DFT results

β-SiC, Zn_Si center, charge-state-specific ground-state geometry
functional: r2SCAN
remark: not checked against measurements
lowest principal value of the elastic dipole (positive if it expands the crystal) (charge -1, Fermi level at the valence band top): 2.6 eV
middle principal value of the elastic dipole (positive if it expands the crystal) (charge -1, Fermi level at the valence band top): 9.5 eV
highest principal value of the elastic dipole (positive if it expands the crystal) (charge -1, Fermi level at the valence band top): 9.5 eV

InGaZnO4 (space group P2/m), Ga on Zn's site next to a vacancy of Zn, with its cations ordered, in its lowest form at each charge
functional: HSE06
remark: not checked against measurements
lowest principal value of the elastic dipole (positive if it expands the crystal) (charge -1, Fermi level at the valence band top): -5.4 eV
middle principal value of the elastic dipole (positive if it expands the crystal) (charge -1, Fermi level at the valence band top): -1.9 eV
highest principal value of the elastic dipole (positive if it expands the crystal) (charge -1, Fermi level at the valence band top): -0.9 eV

ferroelectric orthorhombic HfO2, (H_i–H_i) defect complex, charge-state-specific ground-state geometry
functional: DD-r²SCAN
remark: not checked against measurements
lowest principal value of the elastic dipole (positive if it expands the crystal) (charge 0): 6.7 eV
middle principal value of the elastic dipole (positive if it expands the crystal) (charge 0): 7.3 eV
highest principal value of the elastic dipole (positive if it expands the crystal) (charge 0): 9.5 eV

diamond cubic Si (space group Fd-3m), N on Si's site next to interstitial F, in its lowest form at each charge
functional: r2SCAN
lowest principal value of the elastic dipole (positive if it expands the crystal) (charge 0): -16.4 eV
middle principal value of the elastic dipole (positive if it expands the crystal) (charge 0): -15.0 eV
highest principal value of the elastic dipole (positive if it expands the crystal) (charge 0): 14.5 eV

wurtzite GaN (space group P6_3mc), Zr_Ga center, charge-state-specific ground-state geometry
functional: r2SCAN
remark: not checked against measurements
lowest principal value of the elastic dipole (positive if it expands the crystal) (charge +1, Fermi level at the valence band top): 5.6 eV
middle principal value of the elastic dipole (positive if it expands the crystal) (charge +1, Fermi level at the valence band top): 12.1 eV
highest principal value of the elastic dipole (positive if it expands the crystal) (charge +1, Fermi level at the valence band top): 12.1 eV

alpha-Al2O3 (space group R-3c), (v_Al–Hf_Al) defect complex, most stable configuration on the diffusion path
functional: PBEsol
remark: not checked against measurements
lowest principal value of the elastic dipole (positive if it expands the crystal) (charge -2, Fermi level at the valence band top): 15.5 eV
middle principal value of the elastic dipole (positive if it expands the crystal) (charge -2, Fermi level at the valence band top): 18.2 eV
highest principal value of the elastic dipole (positive if it expands the crystal) (charge -2, Fermi level at the valence band top): 28.0 eV